formula  symmetry  functional  remark  optical absorption edge at 1 μm⁻¹ (direct transitions only) [eV]  computed absorption onset energy minus bandgap [eV]  optical absorption edge at 10 μm⁻¹ (direct transitions only) [eV]  direct absorption coefficient at 589 nm [per μm]  maximum theoretical PV efficiency for a 0.5-micrometer-thick absorber (direct absorption only) [%]
Ta2OCl8  C2/m  r2SCAN+rVV10 shifted to the HSE06 gap  -  4.20  0.11  4.39  0.00  0.0
C₁₆H₂₀MnN₆O₈  P1̄, No. 2  r2SCAN+rVV10 shifted to the HSE06 gap  -  3.78  0.97  4.14  0.00  0.9
Br₄GdLi  I4₁/a, No. 88  r2SCAN+rVV10 shifted to the HSE06 gap  -  4.73  0.12  4.87  0.00  0.0
BiO₈P₂Sc  P3̄m1, No. 164  r2SCAN shifted to the HSE06 gap  -  5.24  0.08  5.45  0.00  0.0
HgI₂O₂Sr₂  C2/m, No. 12  r2SCAN+rVV10 shifted to the HSE06 gap  -  4.38  0.54  4.86  0.00  0.0
FrNiBr3  P63/mmc  r2SCAN+U+rVV10 shifted to the HSE06 gap  -  3.82  0.13  4.09  0.00  0.3
GaO₆Sm₃  Cmc2₁, No. 36  r2SCAN shifted to the HSE06 gap  4f levels left out  5.56  0.24  6.12  0.00  0.0
Rb3Ir2H9  P63/mmc  r2SCAN shifted to the HSE06 gap  -  3.65  0.14  5.49  0.00  0.7
CaSO4  Pmn21  r2SCAN shifted to the HSE06 gap  -  8.77  0.87  8.90  0.00  0.0
HgNaO₄Re  Cmcm, No. 63  r2SCAN+rVV10 shifted to the HSE06 gap  -  3.63  0.26  3.97  0.00  0.8
AcCe₂Rb₃Se₆  C2/m, No. 12  r2SCAN+rVV10 shifted to the HSE06 gap  -  3.32  0.21  5.10  0.00  1.0
ZnS (zinc monosulfide)  P3m1, No. 156  r2SCAN shifted to the HSE06 gap  -  3.41  0.03  4.60  0.00  1.6
MnSb2F8  C2/m  r2SCAN+U+rVV10 shifted to the HSE06 gap  -  5.37  0.20  5.56  0.00  0.0
AlCs₂H₆Na  R3̄m, No. 166  r2SCAN shifted to the HSE06 gap  -  4.57  1.01  5.13  0.00  0.0
Ba₂Cl₆Pd  P2₁/c, No. 14  r2SCAN+rVV10 shifted to the HSE06 gap  -  3.36  0.07  3.40  0.00  1.9
BaF₅La  C2/c, No. 15  r2SCAN shifted to the HSE06 gap  -  9.39  0.12  9.52  0.00  0.0
C7H11N3O5  P21  r2SCAN+rVV10 shifted to the HSE06 gap  -  6.14  0.07  6.17  0.00  0.0
CoInTeO6  P312  r2SCAN+U shifted to the HSE06 gap  -  4.08  0.68  4.38  0.00  0.1
AgAlBrCl₃  P1, No. 1  r2SCAN+rVV10 shifted to the HSE06 gap  -  5.16  0.29  6.21  0.00  0.0
K₂Li₂O₄Th  C2/m, No. 12  r2SCAN shifted to the HSE06 gap  -  5.63  0.54  6.45  0.00  0.0
BaNb2O3(PO4)2  R-3c  r2SCAN shifted to the HSE06 gap  -  4.26  0.08  4.89  0.00  0.0
BiGa2BO6  C2/c  r2SCAN shifted to the HSE06 gap+SOC  -  4.23  0.29  4.44  0.00  0.0
Br₈InMn₂Tl  C2/m, No. 12  r2SCAN+U+rVV10 shifted to the HSE06 gap  -  3.12  0.10  3.67  0.00  3.4
C₁₅H₁₉NO₄S  P2₁, No. 4  r2SCAN+rVV10 shifted to the HSE06 gap  -  5.10  0.06  5.41  0.00  0.0